At the DFT (PBEsol) level, neutral antisite Sn on the Cd sublattice (Sn_Cd) in monoclinic SnCdPb2Se4 (space group P2/m) (pure-element reservoirs, 32-atom supercell) shows a formation energy of 0.0 eV.
According to optPBE-vdW, a neutral Ba monovacancy (V_Ba) in hexagonal SnBa3N (space group P63/mmc) (pure-element reservoirs, 30-atom supercell) (remark: doubtful: it includes the strain energy of another functional's geometry) has a formation energy of 2.7 eV.
At the DFT (r2SCAN) level, a neutral Ga monovacancy (V_Ga) (site 1 of 3) in orthorhombic AlGa3P3Sb (space group Pmm2) (pure-element reservoirs, 32-atom supercell) (remark: doubtful) shows a formation energy of 2.6 eV.
According to MACE-MPA-0 (machine-learned potential), a neutral S-on-Sn antisite (site 2 of 4) in Sn4S3Se2Te3 (space group P3m1) (36-atom cell, from the pure elements) (remark: doubtful: it includes the strain energy of another functional's geometry) has a formation energy of 1.8 eV.
According to hybrid DFT (HSE06), a neutral Ni monovacancy (V_Ni) in rhombohedral AgNi2PdSc4 (space group R-3m) (pure-element reservoirs, 32-atom supercell) (remark: doubtful: it includes the strain energy of another functional's geometry) has a formation energy of 1.4 eV.
At the WC level, a neutral Sc monovacancy (V_Sc) (site 1 of 2) in monoclinic Sc2S3 (space group C2/c) (Sc-rich environment, 30 atoms per supercell) (remark: doubtful: it includes the strain energy of another functional's geometry) shows a formation energy of 8.5 eV.
At the rev-vdW-DF2 level, a neutral Pd monovacancy (V_Pd) in tetragonal In5PdCa (space group P4/mmm) (pure-element reservoirs, 28-atom supercell) (remark: doubtful: it includes the strain energy of another functional's geometry) shows a formation energy of 1.6 eV.
According to DFT (r2SCAN), a neutral Al vacancy in Mo2Al (space group P-3m1) (27-atom cell, Al-rich) has a formation energy of 2.9 eV.
According to hybrid DFT (HSE06), neutral H at an interstitial site (H_i) in tetragonal PdPt2Ti2 (space group P4/mbm) (pure-element reservoirs, 30-atom supercell) (remark: doubtful: it includes the strain energy of another functional's geometry) has a formation energy of 0.2 eV.
At the DFT (r2SCAN) level, neutral antisite Rh on the Ir sublattice (Rh_Ir) in hexagonal Sn2RhIrMg4 (space group P-6m2) (pure-element reservoirs, 32-atom supercell) shows a formation energy of -0.1 eV.
According to PET-MAD-S 1.6 (machine-learned potential), a neutral S monovacancy (V_S) (site 1 of 5) in trigonal Sn3ZrS5Se3 (space group P3m1) (pure-element reservoirs, 36-atom supercell) (remark: doubtful: it includes the strain energy of another functional's geometry) has a formation energy of 1.5 eV.
At the vdW-DF level, a neutral Cu monovacancy (V_Cu) in orthorhombic Sn2CuAg5 (space group Fmm2) (pure-element reservoirs, 32-atom supercell) (remark: doubtful: it includes the strain energy of another functional's geometry) shows a formation energy of 0.0 eV.
According to DFT (r2SCAN), a neutral Si monovacancy (V_Si) (site 2 of 3) in triclinic Sn2Si5CGe6 (space group P1) (pure-element reservoirs, 42-atom supercell) (remark: doubtful) has a formation energy of 2.4 eV.
According to DFT (r2SCAN), a neutral Ca monovacancy (V_Ca) (next to 9 Ca and 3 La) in rhombohedral LaCa4 (space group R-3m) (Ca-rich environment, 35 atoms per supercell) has a formation energy of 1.3 eV.
According to optPBE-vdW, a neutral Hf monovacancy (v_Hf) in a sheet of VHfS2Se2 (pure-element reservoirs, 36-atom supercell) (remark: doubtful: it includes the strain energy of another functional's geometry) has a formation energy of 5.3 eV.
According to DFT (r2SCAN), a neutral Pt monovacancy (V_Pt) (4-fold site) in tetragonal Pt3MnLa2As4 (space group P-4m2) (pure-element reservoirs, 30-atom supercell) (remark: not the ground state; doubtful: it includes the strain energy of another functional's geometry) has a formation energy of 1.1 eV.
According to hybrid DFT (HSE06), neutral antisite Cs on the K sublattice (Cs_K) in rhombohedral CuK2RbCs2Sb2 (space group R-3m) (pure-element reservoirs, 32-atom supercell) (remark: doubtful: it includes the strain energy of another functional's geometry) has a formation energy of 0.2 eV.
According to PET-MAD-S 1.6 (machine-learned potential), a neutral In monovacancy (V_In) in tetragonal InAu2Pd (space group I-4m2) (pure-element reservoirs, 32-atom supercell) has a formation energy of 1.6 eV.
At the DFT (r2SCAN) level, a neutral Cu monovacancy (V_Cu) (site 1 of 3) in monoclinic In2Cu9Mg (space group C2/m) (pure-element reservoirs, 36-atom supercell) shows a formation energy of 0.5 eV.
At the DFT (PBEsol) level, a neutral O interstitial in Pd2CuAl3 (space group P-3m1) (36-atom cell, from the pure elements) (remark: doubtful) shows a formation energy of -1.5 eV.
According to DFT (r2SCAN), a neutral Zn monovacancy (V_Zn) in orthorhombic ZnCd3Se4 (space group Amm2) (pure-element reservoirs, 32-atom supercell) has a formation energy of 3.7 eV.
According to DFT (r2SCAN), neutral C at an interstitial site (C_i) in tetragonal GaZn3Ag12 (space group P4/mmm) (pure-element reservoirs, 32-atom supercell) has a formation energy of 3.1 eV.
According to DFT (PBEsol), a neutral Te vacancy (next to 5 La and 1 Sr) in SrLa4Te5 (space group I4/mmm) (30-atom cell, from the pure elements) has a formation energy of 4.2 eV.
According to DFT (r2SCAN), neutral antisite C on the Ni sublattice (C_Ni) in orthorhombic NiCN2 (space group Cmcm) (pure-element reservoirs, 32-atom supercell) (remark: doubtful: it includes the strain energy of another functional's geometry) has a formation energy of 4.2 eV.